With r2SCAN+rVV10, we obtain for the reaction Ru(EtCp)2 → C14H17Ru* + H* (by C-H scission; Ru(EtCp)2 = bis(ethylcyclopentadienyl)ruthenium) at a full inhibitor layer of aniline (bound by aniline → C6H6N* + ½ H2; 3.9 per nm²), less one molecule per cell, on Cu(100) (clean surface) (1.01 nm² cell) (remark: not checked against measurements; the inhibitors move aside, over an unknown barrier) a transition-state energy relative to the separated reactants of 0.67 eV, a shift of the transition-state energy by the inhibitor, inhibited less uninhibited surface, each at its best site of 0.80 eV and a ΔEr for forming the adsorbed products from the non-interacting reactants of -0.12 eV.